First-principles data

Task: estimate the DFT-PBEsol result for interstitial N at the Σ3 (111)[1-10] symmetric tilt grain boundary in CsCl-type NiAl (1.76 solute atoms per nm²) (remark: not checked against measurements).
Answer: segregation energy relative to the equivalent site in bulk NiAl (negative if bound), most stable site -1.16 eV

Q: What does ωB97M-V//ωB97X-D3(BJ) give for the V⁻ + I dissociation channel of gas-phase VI⁻ (remark: not checked against measurements; includes a large, rough spin-orbit shift; a ground state's spin is unsure)?
A: The D(0 K) is 3.72 eV.

Task: estimate the rev-vdW-DF2 result for an adatom of Si on free-standing monolayer 2H-WSe2 (remark: such values missed their lab check).
Answer: (0/-1) charge transition level above the VBM 1.79 eV, (0/-1) charge transition level below the CBM -0.19 eV and (0/-1) charge transition level relative to the vacuum level -3.52 eV

Q: What does HSE06 on r²SCAN+rVV10 geometries give for a slab model of the orthorhombic Pca21 HfO₂ (010) surface (free-standing, 6 cation layers) (bulk P along [001], HF surface density of 1 per 26 Å² on each of the two faces) (remark: not checked against measurements; sensitive to the arrangement of H; the k-mesh can miss a band edge)?
A: The two-surface average ionization energy (IE) is 8.96 eV, the Eea averaged over the two sides is 2.96 eV and the calculated band gap (counting any surface states) is 6.0 eV.

Q: What does scalar-relativistic ωB97M-V give for an isolated pair of neutral Tl and Pb atoms (lowest electronic state found, head-on collision, by centre-of-mass energy) (remark: not checked against measurements)?
A: The distance of closest approach at 300 eV is 1.082 angstrom, the distance of closest approach at 1000 eV is 0.819 angstrom and the distance of closest approach at 3000 eV is 0.611 angstrom.

Task: estimate the DFT-HSE06 result for Mg on Si's site in diamond cubic Si (space group Fd-3m) (charge 0, spin 1, about C3v symmetry, nucleus: Si with 4 Si at 2.34 to 2.36 Å, 5.78 Å from the atom with the most spin, mean of 3 alike) (remark: the isotropic part lacks core polarization).
Answer: ²⁹Si A-tensor principal component of least magnitude -1.16 MHz, intermediate-magnitude principal value of the ²⁹Si hyperfine tensor -1.33 MHz and largest-magnitude principal value of the ²⁹Si hyperfine tensor -3.08 MHz

Q: What does DFT-r2SCAN give for a native O interstitial next to a native O interstitial in monoclinic gallium oxide (O site (3 × Ga, 1.84–1.94 Å), q = 0) (remark: such values missed their lab check)?
A: The mean initial-state O 1s binding energy shift of 2 atoms at 1.4 Å from the defect centre, relative to the pristine crystal is 1.15 eV, the initial-state O 1s core-level binding-energy shift relative to the perfect crystal (single atom 2.1 Å from the defect center, lower value of the 2 inequivalent sites at that distance) is -0.51 eV, the initial-state ΔEB(O 1s) w.r.t. perfect crystal (avg. of 2 atoms at r = 2.1 Å from defect center, higher-valued of 2 site types at this r) is 1.80 eV, the mean initial-state O 1s binding energy shift of 2 atoms at 3.1 Å from the defect centre, relative to the pristine crystal is -0.10 eV, the O 1s binding energy shift relative to defect-free bulk in the initial-state approximation (single atom 3.5 Å from the defect centre) is -0.28 eV and the mean initial-state O 1s binding energy shift of 2 atoms at 3.6 Å from the defect centre, relative to the pristine crystal is -0.30 eV.

Q: What does r²SCAN+rVV10 give for monoclinic P21/c ZrO₂ with 6.25% cation-site K doping and 4.69% of O sites vacant for charge compensation (zero stress, one Zr₃₀K₂O₆₁ special quasirandom structure (SQS)) (remark: not checked against measurements)?
A: The average ion-clamped dielectric constant ε∞ is 4.72.